Relaxed structures from a DFT study of a Ga vacancy near the interface of pseudomorphic Al0.5Ga0.5N on GaN(0001)

They can include metastable forms and reference structures, such as a clean host or a free molecule. Learned potentials proposed many of the starting structures, and made any amorphous part.

A periodic cell (Al40Ga119N160, charge +1), relaxed in r2SCAN:
319
Lattice="12.7344 0 0 0 11.0283 0 0 0 25.6158" pbc="T T T"
N 3.175 1.835 0.689
N 6.36 1.84 0.736
N 9.539 1.835 0.686
N 12.728 1.836 0.732
N 1.583 4.591 0.688
N 4.769 4.594 0.734
N 7.946 4.592 0.689
N 11.135 4.593 0.732
N 3.18 7.349 0.736
N 6.356 7.348 0.69
N 12.727 7.348 0.686
N 9.544 7.351 0.732
N 1.588 10.107 0.732
N 4.767 10.107 0.69
N 7.952 10.109 0.733
N 11.133 10.105 0.684
Ga 4.763 0.914 1.345
Ga 11.127 0.913 1.338
Ga 3.171 3.671 1.342
Ga 9.534 3.671 1.342
Ga 1.581 6.428 1.343
Ga 7.945 6.428 1.346
Ga 6.354 9.183 1.345
Ga 12.721 9.184 1.338
Ga 1.589 0.919 1.351
Ga 7.954 0.921 1.356
Ga 6.361 3.679 1.362
Ga 12.73 3.677 1.351
Ga 4.774 6.43 1.363
Ga 11.14 6.434 1.351
Ga 3.183 9.189 1.355
Ga 9.547 9.191 1.352
N 1.583 0.915 3.309
N 4.762 0.917 3.309
N 7.945 0.919 3.312
N 11.126 0.914 3.298
N 3.17 3.67 3.306
N 6.349 3.678 3.322
N 9.531 3.673 3.303
N 12.723 3.673 3.309
N 1.584 6.426 3.307
N 4.768 6.42 3.322
N 7.945 6.428 3.306
N 11.135 6.432 3.307
N 3.178 9.183 3.312
N 6.354 9.182 3.306
N 9.541 9.189 3.307
N 12.723 9.184 3.299
Ga 3.171 1.836 3.932
Ga 6.355 1.841 3.946
Ga 9.538 1.836 3.936
Ga 12.718 1.831 3.925
Ga 1.581 4.588 3.931
Ga 7.942 4.593 3.95
Ga 11.125 4.592 3.928
Ga 3.179 7.344 3.944
Ga 9.539 7.349 3.931
Ga 12.727 7.347 3.934
Ga 1.582 10.1 3.929
Ga 4.767 10.106 3.94
Ga 7.947 10.106 3.934
Ga 11.133 10.105 3.932
Ga 4.755 4.586 3.961
Ga 6.356 7.345 3.95
N 3.161 1.83 5.904
N 6.351 1.847 5.906
N 9.536 1.837 5.896
N 12.715 1.829 5.885
N 1.572 4.583 5.903
N 4.728 4.572 5.947
N 7.931 4.594 5.908
N 11.123 4.592 5.889
N 3.183 7.34 5.903
N 6.351 7.341 5.908
N 9.543 7.35 5.892
N 12.731 7.343 5.895
N 1.583 10.097 5.889
N 4.765 10.109 5.901
N 7.947 10.107 5.894
N 11.136 10.102 5.892
Ga 1.564 0.902 6.512
Ga 4.767 0.92 6.52
Ga 7.942 0.92 6.524
Ga 11.124 0.912 6.516
Ga 9.529 3.676 6.524
Ga 12.704 3.664 6.511
Ga 1.59 6.428 6.517
Ga 7.951 6.434 6.526
Ga 11.134 6.43 6.516
Ga 3.177 9.18 6.522
Ga 6.357 9.184 6.526
Ga 9.54 9.188 6.518
Ga 12.726 9.181 6.518
Ga 3.14 3.653 6.553
Ga 6.332 3.686 6.587
Ga 4.766 6.406 6.586
N 1.571 0.918 8.473
N 7.95 0.92 8.487
N 11.129 0.909 8.477
N 4.734 0.97 8.483
N 6.425 3.659 8.514
N 9.562 3.684 8.484
N 12.73 3.664 8.473
N 1.621 6.377 8.48
N 7.972 6.45 8.487
N 11.152 6.433 8.479
N 4.79 6.504 8.51
N 0.007 9.171 8.48
N 3.173 9.194 8.485
N 6.362 9.22 8.487
N 9.552 9.191 8.481
Ga 3.133 1.951 9.022
Ga 1.672 4.497 9.021
Ga 9.542 1.845 9.1
Ga 12.713 1.829 9.095
Ga 6.352 1.858 9.099
Ga 7.958 4.613 9.098
Ga 11.151 4.6 9.1
Ga 0.021 7.325 9.101
Ga 3.197 7.337 9.096
Ga 6.375 7.361 9.096
Ga 9.562 7.357 9.108
Ga 1.589 10.109 9.1
Ga 4.758 10.133 9.097
Ga 7.962 10.115 9.102
Ga 11.146 10.1 9.103
N 4.735 4.572 9.61
N 4.889 4.659 10.807
N 3.194 1.862 11.015
N 1.624 4.596 11.013
N 0.001 1.842 11.061
N 6.37 1.833 11.072
N 9.56 1.849 11.065
N 7.995 4.619 11.069
N 11.159 4.607 11.065
N 0.02 7.351 11.061
N 3.181 7.361 11.07
N 6.402 7.377 11.068
N 9.565 7.359 11.073
N 1.592 10.113 11.064
N 4.779 10.124 11.062
N 7.972 10.115 11.07
N 11.155 10.113 11.064
Ga 1.582 0.912 11.679
Ga 4.774 0.925 11.698
Ga 7.986 0.911 11.699
Ga 11.145 0.917 11.706
Ga 6.537 3.605 11.722
Ga 9.589 3.679 11.709
Ga 12.73 3.678 11.679
Ga 1.596 6.434 11.698
Ga 11.157 6.445 11.699
Ga 7.984 6.452 11.721
Ga 4.797 6.619 11.721
Ga 0.002 9.189 11.705
Ga 3.182 9.218 11.696
Ga 6.383 9.227 11.708
Ga 9.566 9.196 11.7
Ga 3.022 3.583 11.764
N 1.637 0.948 13.633
N 0.049 3.702 13.634
N 6.402 3.707 13.629
N 4.817 6.45 13.628
N 3.222 9.212 13.647
N 4.746 0.909 13.664
N 7.996 0.946 13.65
N 11.12 0.908 13.672
N 3.168 3.667 13.664
N 9.53 3.665 13.673
N 1.569 6.415 13.664
N 7.939 6.424 13.68
N 11.184 6.457 13.651
N 6.342 9.18 13.672
N 9.59 9.216 13.653
N 12.712 9.177 13.671
Ga 0.008 1.844 14.268
Al 3.193 1.825 14.271
Ga 6.373 1.832 14.276
Al 9.561 1.843 14.262
Al 1.586 4.612 14.271
Ga 4.793 4.606 14.274
Al 7.98 4.61 14.265
Ga 11.156 4.604 14.273
Al 0.006 7.36 14.259
Ga 3.179 7.362 14.275
Al 6.388 7.365 14.265
Ga 9.567 7.364 14.279
Ga 1.597 10.116 14.271
Al 4.781 10.113 14.26
Ga 7.971 10.116 14.277
Al 11.151 10.116 14.261
N 7.929 4.579 16.15
N 6.336 7.337 16.15
N 4.747 10.097 16.15
N 3.155 1.826 16.152
N 9.523 1.823 16.153
N 0.036 1.861 16.222
N 6.4 1.863 16.223
N 1.567 4.579 16.152
N 4.811 4.617 16.215
N 11.18 4.615 16.226
N 12.71 7.336 16.151
N 3.22 7.372 16.222
N 9.586 7.373 16.231
N 1.627 10.133 16.224
N 7.992 10.131 16.229
N 11.116 10.094 16.153
Al 1.598 0.926 16.802
Ga 4.772 0.918 16.81
Al 7.97 0.926 16.801
Ga 11.14 0.918 16.805
Al 0.009 3.681 16.802
Ga 3.18 3.676 16.811
Al 6.378 3.683 16.803
Ga 9.55 3.674 16.806
Ga 1.587 6.434 16.81
Al 4.785 6.442 16.803
Ga 7.957 6.433 16.807
Al 11.154 6.44 16.801
Al 3.193 9.199 16.799
Ga 6.363 9.192 16.807
Al 9.561 9.198 16.802
Ga 12.731 9.19 16.805
N 1.629 0.942 18.69
N 7.994 0.943 18.69
N 0.038 3.699 18.69
N 6.402 3.7 18.689
N 4.812 6.455 18.689
N 11.18 6.456 18.69
N 3.22 9.212 18.688
N 9.587 9.214 18.691
N 4.745 0.903 18.76
N 11.113 0.904 18.759
N 3.155 3.661 18.76
N 9.52 3.661 18.759
N 1.563 6.417 18.76
N 7.928 6.417 18.759
N 6.336 9.174 18.76
N 12.705 9.174 18.759
Ga 0.009 1.845 19.34
Al 3.18 1.837 19.338
Ga 6.377 1.845 19.34
Al 9.547 1.838 19.336
Al 1.588 4.595 19.338
Ga 4.785 4.603 19.343
Al 7.956 4.595 19.337
Ga 11.152 4.603 19.339
Ga 3.193 7.36 19.34
Al 6.364 7.352 19.337
Ga 9.561 7.36 19.338
Al 12.731 7.352 19.337
Ga 1.601 10.116 19.339
Al 4.772 10.108 19.337
Ga 7.968 10.117 19.338
Al 11.14 10.109 19.336
N 3.147 1.819 21.226
N 9.513 1.819 21.225
N 1.556 4.575 21.226
N 7.921 4.575 21.225
N 6.33 7.332 21.226
N 12.698 7.332 21.226
N 4.738 10.09 21.226
N 11.106 10.09 21.225
N 0.03 1.857 21.296
N 6.397 1.858 21.296
N 4.805 4.614 21.297
N 11.172 4.614 21.296
N 3.214 7.372 21.296
N 9.58 7.371 21.295
N 1.623 10.128 21.296
N 7.988 10.129 21.296
Al 1.595 0.923 21.871
Ga 4.765 0.914 21.872
Al 7.962 0.923 21.871
Ga 11.131 0.915 21.87
Al 0.003 3.68 21.871
Ga 3.173 3.672 21.872
Al 6.37 3.68 21.872
Ga 9.539 3.672 21.87
Ga 1.582 6.429 21.871
Al 4.779 6.437 21.872
Ga 7.948 6.429 21.871
Al 11.145 6.437 21.87
Al 3.187 9.194 21.872
Ga 6.356 9.186 21.871
Al 9.553 9.194 21.87
Ga 12.724 9.186 21.87
N 1.624 0.939 23.764
N 4.737 0.899 23.828
N 7.989 0.94 23.764
N 11.103 0.899 23.826
N 0.031 3.697 23.764
N 3.145 3.656 23.828
N 6.398 3.696 23.765
N 9.511 3.656 23.827
N 1.554 6.413 23.828
N 7.919 6.413 23.828
N 4.807 6.453 23.765
N 11.174 6.454 23.764
N 3.216 9.21 23.765
N 6.328 9.169 23.828
N 9.581 9.211 23.763
N 12.696 9.17 23.826
Ga 0 1.84 24.395
Al 3.176 1.835 24.405
Ga 6.367 1.841 24.399
Al 9.542 1.836 24.404
Al 1.584 4.593 24.405
Ga 4.776 4.598 24.398
Al 7.95 4.593 24.406
Ga 11.142 4.597 24.396
Al 6.359 7.349 24.407
Al 12.727 7.349 24.404
Ga 3.185 7.354 24.399
Ga 9.55 7.354 24.396
Ga 1.593 10.111 24.396
Al 4.768 10.107 24.406
Ga 7.959 10.112 24.397
Al 11.134 10.107 24.402

A periodic cell (Al40Ga119N160, charge +1), relaxed in r2SCAN:
319
Lattice="12.7344 0 0 0 11.0283 0 0 0 25.6158" pbc="T T T"
N 0.011 1.838 0.732
N 3.19 1.838 0.69
N 6.375 1.837 0.734
N 9.556 1.834 0.686
N 1.6 4.592 0.689
N 4.784 4.594 0.734
N 7.963 4.592 0.688
N 11.153 4.594 0.732
N 0.006 7.349 0.686
N 3.193 7.35 0.736
N 6.369 7.347 0.69
N 9.557 7.35 0.731
N 1.602 10.109 0.733
N 4.779 10.107 0.689
N 7.966 10.107 0.732
N 11.148 10.106 0.684
Ga 4.776 0.914 1.345
Ga 11.146 0.913 1.338
Ga 3.188 3.673 1.35
Ga 9.554 3.671 1.338
Ga 1.594 6.428 1.346
Ga 7.958 6.428 1.342
Ga 0.002 9.185 1.34
Ga 6.367 9.183 1.343
Ga 1.606 0.921 1.356
Ga 7.971 0.919 1.351
Ga 0.016 3.678 1.355
Ga 6.378 3.678 1.354
Ga 4.786 6.431 1.362
Ga 11.155 6.435 1.351
Ga 3.195 9.19 1.357
Ga 9.563 9.191 1.35
N 1.608 0.919 3.312
N 4.783 0.917 3.309
N 7.971 0.915 3.309
N 11.154 0.914 3.298
N 0.018 3.676 3.311
N 3.201 3.676 3.314
N 6.379 3.673 3.313
N 9.561 3.672 3.301
N 1.601 6.428 3.306
N 4.785 6.421 3.321
N 7.962 6.427 3.306
N 11.153 6.432 3.307
N 0.008 9.187 3.3
N 3.195 9.185 3.314
N 6.371 9.182 3.304
N 9.561 9.186 3.306
Ga 0.012 1.835 3.933
Ga 3.195 1.842 3.95
Ga 6.379 1.835 3.928
Ga 9.566 1.832 3.929
Ga 7.971 4.589 3.93
Ga 11.157 4.592 3.928
Ga 3.194 7.345 3.946
Ga 6.37 7.346 3.947
Ga 9.557 7.347 3.93
Ga 0.011 7.35 3.935
Ga 1.601 10.106 3.934
Ga 4.784 10.106 3.94
Ga 7.966 10.101 3.928
Ga 11.153 10.105 3.932
Ga 1.61 4.593 3.95
Ga 4.793 4.586 3.96
N 0.014 1.837 5.894
N 3.199 1.849 5.909
N 6.388 1.829 5.902
N 9.569 1.83 5.886
N 1.62 4.594 5.909
N 4.821 4.573 5.946
N 7.979 4.584 5.901
N 11.161 4.592 5.889
N 3.198 7.341 5.906
N 6.367 7.341 5.904
N 9.553 7.343 5.892
N 0.007 7.35 5.894
N 1.602 10.108 5.895
N 4.785 10.11 5.901
N 7.966 10.098 5.889
N 11.149 10.103 5.892
Ga 1.607 0.921 6.524
Ga 4.783 0.92 6.521
Ga 7.984 0.903 6.511
Ga 11.161 0.912 6.516
Ga 0.021 3.676 6.524
Ga 6.41 3.654 6.548
Ga 9.58 3.664 6.511
Ga 1.599 6.434 6.526
Ga 7.96 6.429 6.517
Ga 11.149 6.43 6.516
Ga 0.009 9.188 6.518
Ga 3.192 9.184 6.526
Ga 6.373 9.181 6.522
Ga 9.558 9.181 6.518
Ga 3.219 3.687 6.589
Ga 4.782 6.407 6.585
N 1.599 0.921 8.488
N 7.978 0.917 8.473
N 11.155 0.91 8.477
N 4.815 0.969 8.483
N 3.127 3.662 8.516
N 9.554 3.665 8.469
N 12.722 3.683 8.487
N 1.577 6.449 8.488
N 7.928 6.378 8.479
N 11.131 6.434 8.479
N 4.758 6.504 8.508
N 3.187 9.219 8.489
N 6.376 9.194 8.482
N 9.542 9.171 8.482
N 12.732 9.191 8.479
Ga 6.417 1.948 9.025
Ga 7.88 4.497 9.02
Ga 0.007 1.844 9.102
Ga 9.571 1.831 9.093
Ga 3.197 1.859 9.098
Ga 1.592 4.613 9.099
Ga 11.131 4.601 9.1
Ga 6.352 7.338 9.093
Ga 9.527 7.324 9.102
Ga 3.175 7.359 9.098
Ga 12.722 7.358 9.105
Ga 1.585 10.115 9.102
Ga 4.793 10.132 9.097
Ga 7.958 10.109 9.099
Ga 11.139 10.1 9.103
N 4.806 4.566 9.612
N 4.654 4.651 10.81
N 6.354 1.858 11.02
N 7.93 4.596 11.012
N 3.178 1.835 11.068
N 9.547 1.845 11.055
N 12.722 1.845 11.071
N 1.558 4.618 11.071
N 11.119 4.607 11.065
N 9.528 7.349 11.066
N 3.147 7.372 11.074
N 6.367 7.364 11.063
N 12.717 7.361 11.068
N 1.571 10.113 11.07
N 4.773 10.123 11.062
N 7.951 10.113 11.064
N 11.132 10.112 11.063
Ga 1.565 0.91 11.7
Ga 4.77 0.924 11.698
Ga 7.969 0.912 11.678
Ga 11.133 0.917 11.706
Ga 3.009 3.602 11.736
Ga 6.522 3.586 11.75
Ga 9.552 3.676 11.689
Ga 12.693 3.68 11.699
Ga 7.948 6.434 11.697
Ga 11.127 6.444 11.699
Ga 1.56 6.451 11.721
Ga 4.754 6.618 11.721
Ga 3.165 9.227 11.697
Ga 6.366 9.216 11.707
Ga 9.546 9.19 11.694
Ga 12.715 9.193 11.711
N 7.974 0.948 13.633
N 0.018 3.7 13.65
N 6.378 3.705 13.638
N 4.794 6.449 13.628
N 3.207 9.216 13.649
N 9.571 9.213 13.647
N 1.614 0.945 13.65
N 4.74 0.908 13.664
N 11.1 0.907 13.671
N 3.144 3.668 13.655
N 9.499 3.666 13.658
N 1.547 6.424 13.681
N 7.917 6.414 13.662
N 11.162 6.457 13.651
N 6.327 9.175 13.67
N 12.693 9.179 13.677
Al 3.176 1.831 14.262
Ga 6.357 1.825 14.284
Al 9.54 1.844 14.254
Ga 12.722 1.843 14.276
Al 1.566 4.61 14.267
Ga 4.758 4.605 14.275
Al 7.96 4.611 14.268
Ga 11.129 4.604 14.273
Ga 3.159 7.367 14.28
Al 6.369 7.359 14.259
Ga 9.544 7.36 14.272
Al 12.717 7.362 14.266
Ga 1.58 10.115 14.277
Al 4.768 10.112 14.26
Ga 7.954 10.115 14.271
Al 11.132 10.115 14.261
N 3.145 1.826 16.148
N 9.508 1.824 16.146
N 7.914 4.579 16.15
N 6.324 7.335 16.145
N 4.736 10.097 16.15
N 0.022 1.859 16.228
N 6.389 1.862 16.226
N 1.552 4.579 16.152
N 4.797 4.617 16.215
N 11.161 4.615 16.226
N 12.692 7.337 16.156
N 3.208 7.373 16.226
N 9.569 7.372 16.226
N 1.615 10.131 16.229
N 7.98 10.133 16.224
N 11.101 10.094 16.152
Al 1.588 0.926 16.801
Ga 4.759 0.917 16.81
Al 7.959 0.926 16.802
Ga 11.126 0.918 16.805
Ga 3.166 3.674 16.81
Al 6.364 3.683 16.804
Ga 9.535 3.672 16.807
Al 12.729 3.681 16.801
Ga 1.574 6.433 16.808
Al 4.773 6.441 16.803
Ga 7.943 6.434 16.808
Al 11.138 6.439 16.801
Al 3.182 9.199 16.802
Ga 6.352 9.191 16.804
Al 9.548 9.197 16.8
Ga 12.717 9.191 16.808
N 1.624 0.943 18.69
N 7.989 0.943 18.69
N 0.03 3.7 18.69
N 6.396 3.7 18.69
N 4.806 6.455 18.689
N 11.172 6.456 18.691
N 3.215 9.213 18.69
N 9.58 9.213 18.689
N 4.739 0.903 18.76
N 11.105 0.904 18.759
N 3.148 3.661 18.759
N 9.513 3.66 18.759
N 1.556 6.417 18.76
N 7.921 6.417 18.759
N 6.33 9.173 18.758
N 12.698 9.175 18.761
Ga 0.004 1.845 19.338
Al 3.175 1.837 19.338
Ga 6.371 1.845 19.34
Al 9.542 1.837 19.337
Al 1.582 4.595 19.337
Ga 4.779 4.603 19.343
Al 7.95 4.595 19.337
Ga 11.146 4.602 19.339
Ga 3.187 7.36 19.34
Al 6.358 7.352 19.337
Ga 9.554 7.36 19.339
Al 12.725 7.352 19.336
Ga 1.596 10.117 19.339
Al 4.767 10.108 19.337
Ga 7.963 10.116 19.338
Al 11.133 10.109 19.336
N 3.148 1.819 21.226
N 9.514 1.819 21.226
N 1.556 4.575 21.225
N 7.922 4.575 21.226
N 6.33 7.333 21.225
N 12.698 7.332 21.225
N 4.739 10.09 21.226
N 11.106 10.09 21.225
N 0.031 1.857 21.295
N 6.397 1.857 21.296
N 4.806 4.614 21.297
N 11.173 4.614 21.296
N 3.215 7.371 21.296
N 9.581 7.371 21.295
N 1.623 10.129 21.296
N 7.989 10.128 21.295
Al 1.597 0.923 21.871
Ga 4.766 0.914 21.872
Al 7.963 0.922 21.871
Ga 11.133 0.915 21.869
Al 0.005 3.68 21.871
Ga 3.174 3.672 21.872
Al 6.372 3.68 21.872
Ga 9.541 3.672 21.87
Ga 1.582 6.429 21.871
Al 4.779 6.437 21.872
Ga 7.949 6.429 21.871
Al 11.147 6.437 21.87
Al 3.188 9.194 21.872
Ga 6.357 9.186 21.871
Al 9.555 9.194 21.87
Ga 12.725 9.186 21.869
N 1.632 0.94 23.764
N 4.744 0.899 23.828
N 7.997 0.939 23.764
N 11.112 0.899 23.826
N 0.04 3.697 23.764
N 3.153 3.656 23.828
N 6.406 3.696 23.765
N 9.52 3.656 23.827
N 1.561 6.412 23.828
N 7.926 6.413 23.827
N 4.814 6.453 23.765
N 11.182 6.454 23.764
N 3.223 9.21 23.765
N 6.335 9.169 23.828
N 9.589 9.21 23.763
N 12.704 9.17 23.826
Ga 0.01 1.841 24.396
Al 3.185 1.837 24.407
Ga 6.375 1.84 24.398
Al 9.552 1.835 24.403
Al 1.594 4.593 24.406
Ga 4.784 4.598 24.398
Al 7.959 4.593 24.405
Ga 11.152 4.597 24.396
Al 0.001 7.35 24.404
Al 6.366 7.349 24.406
Ga 3.192 7.354 24.399
Ga 9.559 7.354 24.395
Ga 1.601 10.112 24.397
Al 4.775 10.107 24.406
Ga 7.967 10.111 24.396
Al 11.143 10.107 24.402

A periodic cell (Al40Ga119N160, charge +1), relaxed in r2SCAN:
319
Lattice="12.7344 0 0 0 11.0283 0 0 0 25.6158" pbc="T T T"
N 3.167 1.827 0.692
N 6.35 1.836 0.743
N 9.527 1.831 0.693
N 12.719 1.83 0.733
N 1.572 4.587 0.69
N 4.759 4.588 0.74
N 7.934 4.588 0.697
N 11.123 4.588 0.736
N 3.174 7.342 0.741
N 6.348 7.342 0.699
N 9.533 7.346 0.739
N 12.72 7.341 0.69
N 1.582 10.098 0.736
N 4.76 10.101 0.699
N 7.941 10.105 0.742
N 11.124 10.1 0.687
Ga 11.117 0.908 1.337
Ga 3.159 3.663 1.338
Ga 9.522 3.667 1.347
Ga 1.574 6.421 1.346
Ga 12.713 9.178 1.338
Ga 1.579 0.911 1.351
Ga 4.755 0.909 1.351
Ga 7.942 0.917 1.363
Ga 6.35 3.674 1.367
Ga 12.719 3.671 1.35
Ga 4.765 6.423 1.366
Ga 7.935 6.422 1.354
Ga 11.131 6.429 1.352
Ga 3.175 9.181 1.36
Ga 6.346 9.176 1.353
Ga 9.538 9.188 1.355
N 1.568 0.9 3.311
N 4.752 0.91 3.323
N 7.924 0.916 3.328
N 11.109 0.907 3.3
N 3.149 3.657 3.304
N 6.329 3.675 3.336
N 9.508 3.669 3.315
N 12.705 3.664 3.31
N 1.578 6.417 3.317
N 4.758 6.406 3.336
N 7.931 6.421 3.327
N 11.122 6.425 3.311
N 3.171 9.167 3.325
N 6.343 9.169 3.324
N 9.527 9.185 3.314
N 12.711 9.175 3.301
Ga 3.151 1.825 3.938
Ga 9.523 1.829 3.942
Ga 12.704 1.82 3.925
Ga 1.563 4.574 3.936
Ga 11.108 4.585 3.931
Ga 9.53 7.346 3.936
Ga 12.716 7.338 3.935
Ga 1.572 10.086 3.932
Ga 4.756 10.098 3.947
Ga 7.934 10.102 3.944
Ga 11.123 10.098 3.935
Ga 6.338 1.842 3.961
Ga 4.722 4.567 3.961
Ga 7.92 4.585 3.965
Ga 3.174 7.329 3.957
Ga 6.339 7.333 3.967
N 3.136 1.81 5.903
N 9.514 1.831 5.903
N 12.698 1.813 5.883
N 6.326 1.872 5.946
N 1.543 4.566 5.901
N 7.889 4.586 5.946
N 11.092 4.584 5.892
N 3.197 7.307 5.942
N 6.324 7.317 5.949
N 12.724 7.329 5.896
N 9.533 7.351 5.897
N 1.58 10.068 5.894
N 4.755 10.101 5.91
N 7.927 10.11 5.911
N 11.126 10.094 5.895
N 4.667 4.538 5.956
Ga 1.544 0.876 6.512
Ga 4.74 0.913 6.525
Ga 7.918 0.928 6.539
Ga 11.107 0.904 6.521
Ga 12.675 3.648 6.511
Ga 9.504 3.668 6.534
Ga 1.576 6.405 6.519
Ga 7.953 6.437 6.544
Ga 11.125 6.423 6.523
Ga 3.175 9.157 6.534
Ga 6.341 9.177 6.538
Ga 9.529 9.192 6.528
Ga 12.716 9.166 6.524
Ga 3.075 3.613 6.62
Ga 6.274 3.712 6.59
Ga 4.762 6.344 6.589
N 1.552 0.868 8.467
N 11.1 0.91 8.477
N 4.713 0.972 8.479
N 7.877 0.99 8.5
N 12.689 3.643 8.464
N 9.499 3.688 8.491
N 1.635 6.346 8.472
N 11.155 6.429 8.481
N 8.008 6.475 8.493
N 3.214 9.102 8.495
N 0.004 9.155 8.481
N 6.342 9.185 8.495
N 9.534 9.222 8.487
N 6.181 3.935 8.661
N 4.911 6.161 8.657
Ga 3.091 1.925 9.025
Ga 1.634 4.467 9.022
Ga 9.521 1.849 9.123
Ga 12.699 1.807 9.101
Ga 6.269 1.912 9.149
Ga 11.127 4.593 9.116
Ga 3.213 7.242 9.145
Ga 0.031 7.311 9.11
Ga 9.589 7.387 9.126
Ga 1.603 10.061 9.114
Ga 4.755 10.124 9.12
Ga 7.934 10.144 9.121
Ga 11.148 10.104 9.114
N 4.945 4.701 9.187
Ga 7.969 4.674 9.16
Ga 6.436 7.353 9.159
N 4.907 4.676 10.779
N 3.2 1.878 10.992
N 1.642 4.591 10.989
N 0.008 1.839 11.054
N 6.371 1.87 11.078
N 9.567 1.856 11.071
N 8.024 4.637 11.091
N 11.176 4.605 11.068
N 0.039 7.354 11.058
N 3.215 7.35 11.074
N 6.431 7.4 11.09
N 9.589 7.377 11.078
N 1.614 10.114 11.064
N 4.791 10.134 11.064
N 7.975 10.139 11.072
N 11.168 10.119 11.065
Ga 3.243 3.709 11.594
Ga 1.611 0.937 11.671
Ga 4.773 0.944 11.692
Ga 7.975 0.945 11.705
Ga 11.155 0.925 11.712
Ga 0.04 3.678 11.672
Ga 6.432 3.713 11.653
Ga 9.595 3.687 11.725
Ga 1.618 6.423 11.689
Ga 11.177 6.445 11.704
Ga 4.838 6.477 11.652
Ga 8.01 6.468 11.741
Ga 0.02 9.194 11.708
Ga 3.204 9.201 11.698
Ga 6.388 9.233 11.724
Ga 9.573 9.216 11.707
N 1.649 0.955 13.623
N 0.065 3.707 13.625
N 3.205 3.688 13.582
N 6.413 3.724 13.603
N 1.585 6.42 13.65
N 4.838 6.453 13.602
N 3.236 9.216 13.643
N 4.757 0.919 13.652
N 11.131 0.913 13.673
N 8.005 0.957 13.651
N 9.546 3.671 13.681
N 7.957 6.436 13.688
N 11.198 6.464 13.651
N 6.353 9.193 13.678
N 9.599 9.227 13.655
N 12.725 9.183 13.67
Al 3.206 1.863 14.226
Al 1.627 4.604 14.227
Ga 0.024 1.851 14.259
Ga 6.38 1.861 14.254
Al 9.571 1.851 14.264
Ga 4.803 4.613 14.259
Al 7.983 4.612 14.253
Ga 11.176 4.608 14.269
Al 0.026 7.362 14.254
Ga 3.209 7.357 14.251
Al 6.389 7.368 14.252
Ga 9.582 7.372 14.282
Ga 1.614 10.126 14.262
Al 4.79 10.127 14.255
Ga 7.978 10.129 14.279
Al 11.164 10.122 14.261
N 3.164 1.84 16.124
N 1.583 4.58 16.125
N 7.938 4.584 16.145
N 6.344 7.343 16.144
N 12.722 7.341 16.147
N 4.754 10.106 16.146
N 9.532 1.828 16.154
N 0.046 1.865 16.215
N 6.408 1.871 16.211
N 4.821 4.624 16.21
N 11.192 4.621 16.223
N 3.232 7.376 16.208
N 9.598 7.38 16.233
N 1.637 10.139 16.217
N 8.002 10.138 16.231
N 11.125 10.099 16.153
Al 1.613 0.935 16.786
Ga 4.777 0.93 16.792
Al 7.974 0.934 16.795
Ga 11.15 0.924 16.801
Al 0.025 3.687 16.788
Ga 3.192 3.682 16.797
Al 6.385 3.689 16.794
Ga 9.558 3.681 16.799
Ga 1.603 6.433 16.791
Al 4.793 6.446 16.794
Ga 7.963 6.438 16.799
Al 11.165 6.445 16.797
Ga 0.009 9.195 16.799
Al 3.201 9.202 16.788
Ga 6.369 9.197 16.8
Al 9.569 9.204 16.801
N 1.637 0.946 18.681
N 7.998 0.947 18.688
N 0.046 3.703 18.682
N 6.408 3.703 18.686
N 4.817 6.458 18.685
N 11.186 6.459 18.689
N 3.225 9.214 18.682
N 9.592 9.218 18.693
N 4.749 0.908 18.752
N 11.119 0.907 18.759
N 3.16 3.664 18.753
N 9.526 3.665 18.757
N 1.569 6.418 18.751
N 7.933 6.421 18.757
N 6.341 9.177 18.758
N 12.711 9.177 18.758
Ga 0.017 1.848 19.33
Al 3.185 1.841 19.331
Ga 6.379 1.849 19.334
Al 9.552 1.841 19.331
Al 1.595 4.598 19.331
Ga 4.79 4.606 19.334
Al 7.96 4.598 19.332
Ga 11.159 4.604 19.331
Al 0.004 7.354 19.33
Ga 3.198 7.362 19.331
Al 6.368 7.355 19.332
Ga 9.565 7.362 19.334
Ga 1.607 10.12 19.33
Al 4.776 10.112 19.329
Ga 7.971 10.12 19.334
Al 11.145 10.112 19.333
N 3.148 1.819 21.224
N 9.513 1.819 21.225
N 1.557 4.576 21.224
N 7.922 4.576 21.226
N 6.331 7.333 21.226
N 12.7 7.332 21.224
N 4.739 10.091 21.223
N 11.107 10.09 21.226
N 0.032 1.858 21.294
N 6.396 1.858 21.296
N 4.806 4.615 21.296
N 11.173 4.614 21.295
N 3.215 7.372 21.294
N 9.581 7.371 21.296
N 1.624 10.129 21.293
N 7.988 10.129 21.297
Al 1.595 0.922 21.867
Ga 4.765 0.914 21.868
Al 7.961 0.923 21.869
Ga 11.132 0.916 21.865
Al 0.003 3.68 21.867
Ga 3.173 3.672 21.868
Al 6.37 3.68 21.869
Ga 9.54 3.672 21.867
Ga 1.583 6.429 21.866
Al 4.779 6.437 21.869
Ga 7.948 6.429 21.869
Al 11.146 6.437 21.867
Al 3.188 9.194 21.868
Ga 6.356 9.186 21.869
Al 9.553 9.194 21.868
Ga 12.725 9.186 21.865
N 1.62 0.936 23.765
N 4.733 0.895 23.831
N 7.984 0.937 23.767
N 11.098 0.897 23.828
N 0.027 3.694 23.765
N 3.141 3.652 23.83
N 6.394 3.694 23.767
N 9.505 3.654 23.83
N 1.551 6.41 23.828
N 7.915 6.41 23.831
N 4.804 6.45 23.767
N 11.169 6.451 23.766
N 3.213 9.207 23.767
N 6.324 9.167 23.832
N 9.576 9.208 23.767
N 12.693 9.167 23.828
Al 3.172 1.831 24.404
Ga 6.362 1.839 24.399
Al 9.536 1.834 24.404
Ga 12.73 1.837 24.392
Al 1.579 4.59 24.403
Ga 4.771 4.595 24.397
Al 7.944 4.591 24.407
Ga 11.136 4.594 24.394
Al 6.355 7.346 24.409
Al 12.724 7.346 24.402
Ga 3.181 7.35 24.398
Ga 9.545 7.352 24.397
Ga 1.589 10.107 24.394
Al 4.764 10.104 24.409
Ga 7.953 10.11 24.398
Al 11.13 10.104 24.4
